Calculated properties

r²SCAN gives chalcopyrite ZnSiP2 (space group I-42d) (-2.4% biaxial strain in the (110) plane, other dimensions held) a mean electron effective mass of 0.34 m_e. Experimentally, unstrained ZnSiP2 (I-42d) has an electron mass of 0.11 m_e (300 K, Hall effect).
SCAN gives Sb2TeO6 (space group #68) a mean electron effective mass of 0.56 m_e.